DFT results

When TaCrMn4 (F-43m) is calculated with r2SCAN, the Drude plasma energy ħΩ_p is 2.01 eV, the Fermi velocity vF (rms) is 1.87 ×10⁵ m/s and the resistivity–mean free path product (ρλ) is 24.6 ×10⁻¹⁶ Ω m².